crystal	symmetry	method	spectral width of the hyperbolic regime [eV]	mean imaginary part of the interband dielectric function from 800 to 2500 nm
NaCdGe	Imm2	r2SCAN	0.00	14
SrCeTi2O6	I-42m	r2SCAN+U	0.00	1.0
La2Pt3Ga4Sn	P-4m2	r2SCAN	0.00	32
LaYRh2Ga2	P-3m1	r2SCAN	0.00	35
Ti4CON2	P2/m	r2SCAN	0.00	29
Pd6Al5	Immm	r2SCAN	0.00	37
AgCuF4	I4/mcm	r2SCAN+U	0.00	4.0
HfRhZn3	P21/m	r2SCAN	0.00	35
Hf4RhGa	I422	r2SCAN	0.00	63
Mg6Ag5Zn	P2/m	r2SCAN	0.00	23
Sr2Ni4GeP3	P-4m2	r2SCAN	0.00	26
La2IrAgGa	P21/m	r2SCAN	0.00	41
Ba3Ni4Ga2	C2/m	r2SCAN	0.00	28
BaCa2MgNi	P4/mmm	r2SCAN	0.00	23
Mg8PdAu2	C2/m	r2SCAN	0.00	39
ZnIn5	P-6m2	r2SCAN	0.00	76
La3Zn2Al7	R-3m	r2SCAN	0.00	55
Mg2Ag3Zn3	Pmmm	r2SCAN	0.00	25
Sr2Au3Ga4Ge	P-4m2	r2SCAN	0.00	46
Ba4HgIn	P4/mmm	r2SCAN	0.00	26
HfNb2Au6	R-3m	r2SCAN	0.00	37
YNi2GeSi	I4mm	r2SCAN	0.00	26
Sr2Pd4InSn3	P-4m2	r2SCAN	0.00	34
LaNi2Sn2	P21/m	r2SCAN	0.00	30
Y2ZrIr2In3	Amm2	r2SCAN	0.00	46
V4CuAlC2	P-6m2	r2SCAN	0.00	45
La3In2Al	P-3m1	r2SCAN	0.00	39
Ta3Nb2W	P21/m	r2SCAN	0.00	25
Sc3AgAl2	P4/mmm	r2SCAN	0.00	29
La2Zn3Ga	Fmmm	r2SCAN	0.00	32
Y2Pt5Cu2Zn	P4/mbm	r2SCAN	0.00	49
Sc2Cu2Ga	P4/mbm	r2SCAN	0.00	29